First-principles data

Formula & Symmetry & Functional & Lightness in the CIE L*a*b* color space & Redness (a*) & b* & Chroma in the CIE L*a*b* colour space \\
\hline
ScLa₃Ba₃Te₈ & R-3m & r²SCAN+rVV10 & 53 & -4 & -12 & 12 \\
Sc3RuRh2Si3 & Amm2 & r2SCAN & 73 & 4 & -2 & 4 \\
GaCuRhMg & Pmmm & r2SCAN & 75 & 6 & 4 & 7 \\
OsDyB₄ & Pbam & r2SCAN & 69 & 0.00 & -2 & 2 \\